Simulation summary

hydroxylated monoclinic HfO2(-111) surface (2.3 terminal OH/nm², 2.3 bridging OH/nm²), C atom (in C7H11NZr; bonded to H, 2 C and Zr; one of 5 alike) of the adsorbed product of the step O-H* + O-Zr(C5H5)(NMe2)2* → (O)2Zr(C5H5)(NMe2)* + HNMe2 (earlier: ZrCp(NMe2)3 binds at O-H and loses NMe2 as HNMe2), surface concentration Γ = 0.76 nm⁻² / r2SCAN ΔSCF on r2SCAN+rVV10 geometries (remark: its lab check passed, but had no case like this; the product may have lower forms) / C 1s BE (vs. E_vac of the adsorbate-free surface, one-point calibration to experiment): 289.38 eV